formula	system	functional	remark	IR band intensity per simulation cell (electric field along the surface normal) [km/mol]
(101) surface of α-cristobalite SiO2 with 4.9 Q³ silanols/nm²	band of the C-C stretch of CH bonded to two C and Hf (mixed with the bend of CH bonded to two C and Hf; the higher in wavenumber of 2 such; 4 modes per cell) at the reacting site after the step O-Hf(C5H5)2Cl* + H2O → O-Hf(C5H5)2(OH)* + HCl (earlier: HfCp2Cl2 binds at O-H and loses Cl as HCl), simulation cell of 1.6 nm²	r2SCAN+rVV10	not checked against measurements; the product may have lower forms	0.7